wurtzite-type Al$_{0.67}$Sc$_{0.33}$N containing 2.08 at.% substitutional phosphorus on an anion basis, 0 GPa, Al$_{32}$Sc$_{16}$PN$_{47}$ quasirandom supercell, single configuration by r2SCAN+rVV10 -> mean Born effective charge of aluminum at right angles to the c axis 2.64 e, mean Z*$_{33}$ of Al (3 ∥ c) 2.74 e, mean Born effective charge of scandium at right angles to the c axis 3.01 e, mean Z*$_{33}$ of Sc (3 ∥ c) 3.34 e, mean Born effective charge of nitrogen at right angles to the c axis -2.79 e, mean Z*$_{33}$ of N (3 ∥ c) -2.94 e
RuAl [Pm-3m], 0.2 at.% excess Al by PBEsol + dilute-defect thermodynamics (remark: the same calculation in r2SCAN missed its lab check on diffusion in compounds; uses lower magnetic states in which it wasn't relaxed) -> effective diffusion activation energy at 300 °C, Al-site vacancy mechanism, E$_f$ + E$_m$ 5.88 eV, effective diffusion activation energy at 300 °C, Ru-site vacancy mechanism, E$_f$ + E$_m$ 3.23 eV, total effective activation energy Q for diffusion by the Al antisite/vacancy defect pair at 300 °C, sum of formation and migration terms 3.29 eV, total effective activation energy Q for diffusion by the Ru antisite/vacancy defect pair at 300 °C, sum of formation and migration terms 7.46 eV, E$_a$ = E$_f$ + E$_m$ for diffusion by the Ru interstitial mechanism at 300 °C, effective value 6.17 eV
HfN [Fm$\bar{3}$m, no. 225], chlorine atoms randomly occupying nitrogen lattice sites, concentration 12% on the nitrogen sublattice, 5.8 per 100 sites overall by DFT (PBEsol) -> typical d$_{NN}$(Cl–Cl) 3.03 Å, typical distance d(Cl–N) to the closest N atom 3.11 Å, typical distance d(Cl–Hf) to the closest Hf atom 2.43 Å, typical d$_{NN}$(N–N) 3.14 Å, typical distance d(N–Hf) to the closest Hf atom 2.18 Å, typical d$_{NN}$(Hf–Hf) 3.03 Å
rock-salt LuS by DFT (PBEsol) (remark: not checked against measurements) -> electron-phonon coupling parameter 0.684, transport electron-phonon coupling constant λ$_{tr}$ 0.949, logarithmic average phonon frequency ω$_{log}$ 11.5 meV
amorphous H$_{12}$Si$_{108}$ (a-Si:H, 10 at.% H), reaction Si-Si + NH3 → Si-NH2 + H-Si of one molecule with one Si-Si bond, at one 2.45 Å bond picked for a low product, with the attacked Si bonded to 1 H and 3 Si, and the leaving Si to 4 Si at angles of 109°, 119° and 122° to the bond by r2SCAN+rVV10 (remark: not checked against measurements; a learned potential made the glass; other bonds change too; some cells of the glass have a lower form; the energy may include a settling of the glass) -> energy of the pre-reaction complex relative to the gas-phase molecule and the bare glass -1.62 eV
TiN(001)/a-HfO$_2$/TiN(001) stack with 5.2 extra O atoms per nm², Ti atom (bonded to 1 O at 1.80 Å and 5 N at 2.09 to 2.24 Å; bonded to the added O; in the electrode's outer plane) at interstitial O (1.8 Å into the amorphous HfO2 from the electrode's outer plane) in a stack by r2SCAN meta-GGA (remark: one small model of the interface; the stack has a lower, rebuilt form; includes a wider rearrangement of the stack; atoms move off their sites) -> net atomic charge of Ti from Bader analysis of the ground state 2.06 e
NiAs-type PtPb by RPBE -> unit-cell edge length a 4.435 Å, lattice constant c 5.595 Å; vs measured: a = 4.26 Å (NiAs type)
α-cristobalite SiO$_2$(101) surface with 4.9 single silanol groups per nm², band of the bend of OH bonded to Hf and Si (the lower in wavenumber of 2 such; one mode per cell) at the reacting site before the step Hf-O-H* + ZrCl4 → Hf-O-ZrCl3* + HCl (earlier: HfCl4 binds at O-H and loses Cl as HCl, then H2O replaces the grafted group's Cl with OH, releasing HCl (three times)), 1.6 nm² surface cell by DFT (PBEsol) (remark: such values missed their lab check in r2SCAN+rVV10; less sure, as it couples to atoms that were held) -> harmonic frequency 546 1/cm
pseudomorphic W on Al(100), 1 monolayer by r2SCAN+rVV10 -> work function (WF) 5.32 eV, closest film–substrate contact to Al, first film layer 2.74 Å, size of the outermost atomic layer's Hirshfeld spin moment, per atom 0.00 μB, ε$_d$ − E$_F$ (top layer) -0.09 eV
two Sc atoms substituting for Al, paired, at the 180° domain wall on (10$\bar{1}$0) in wurtzite AlN, IDB*, zigzag orientation, q = 0, defect components at r$_1$ = (0.333, 0.667, 0) and r$_2$ = (-0.333, 0.333, 0.5) (non-polar parent cell), wall cross-section 93 Å² per defect by HSE06 on r2SCAN+rVV10 geometries (remark: not checked against measurements) -> trapping energy of the defect at the domain wall, positive if attractive 0.050 eV, abs(E$_{domain}$ 1 − E$_{domain}$ 2) of the defect 0.000 eV
a-GaZnO (Ga:Zn = 2:1), O atom (bonded to 2 Ga and 1 Zn; 3.65 Å from the defect) at interstitial H (charge -1; as a hydroxyl; nearest metals Zn at 2.6 Å, Zn at 2.6 Å, Zn at 2.6 Å, Zn at 2.7 Å and Zn at 2.7 Å) by HSE06 on r2SCAN geometries (remark: such values missed their lab check; a learned potential made the glass; metals trap two of the electrons, and in HSE06 such forms are almost never as stable as charge +1; includes a lasting rearrangement of the glass) -> ¹⁷O quadrupole coupling constant (C_Q) 5.87 MHz
Si2ON2 [Cmc21], B on Si's site by HSE06 hybrid DFT (remark: a lower state may be missing; the host's gap may be too narrow; not checked against measurements) -> charge-state transition level (+/0) referenced to the VBM 0.21 eV, charge-state transition level (+/0) under the CBM 6.38 eV, charge-state transition level (0/-) referenced to the VBM 1.06 eV, charge-state transition level (0/-) under the CBM 5.54 eV
hydrogen interstitial (H_i) in a-In-Ga-Zn-O with In:Ga:Zn = 2:1:1, averaged over samples by DD-PBE0 (remark: a learned potential made the glass; the activation energy is too high, to judge by measurements) -> long-range migration enthalpy E$_m$ from the ground-state site, q = +1 1.37 eV
AlN (wurtzite, P6_3mc), (0001) film, equibiaxial strain -2% (tensile positive) by DFT-LDA (remark: not checked against measurements) -> static dielectric tensor component ε$_{11}$ = ε$_{22}$ at constant strain (3 ∥ c) 7.77, ε$_{zz}$ (static, z ∥ c) at constant strain 9.16
adlayer of cod on Al-terminated θ-CuAl2(001), 1.83 nm² cell, cod: 1,5-cyclooctadiene by RPBE//rev-vdW-DF2 (remark: not checked against measurements; the surface itself rearranges; at best metastable in rev-vdW-DF2; a forced packing, past saturation) -> average adsorption energy per adsorbate at a coverage of 4.4 nm⁻² (negative if bound) 2.31 eV
gas-phase reaction MoH2Cp2 + Si(OH)4 → MoH2(OSi(OH)3)Cp + CpH, second reactant: a molecular model of a silanol, in a model with no Si-H; surface modeled: silica by PBE0-D3(BJ)//ωB97X-D3(BJ) (remark: not checked against measurements; the saddle lies below the separated products; part of the path wasn't followed, so the barrier may be higher) -> enthalpic barrier at 298 K from infinitely separated reactants along the singlet reaction path 141.6 kJ/mol